Computed values

crystal	symmetry	case	theory	result
AlB2-type TaB2	-	dilute Zr substituting for Ta	r2SCAN meta-GGA	heat of solution at saturation -0.24 eV; change of volume 2.9 Å³ per solute atom; strongest binding with a neighbouring vacancy -0.18 eV
monoclinic Ba2CdB2O6	#12	(11-2)-oriented surface, terminated by O over O and Ba, from the bulk band edges	r2SCAN meta-GGA	electron affinity 1.14 eV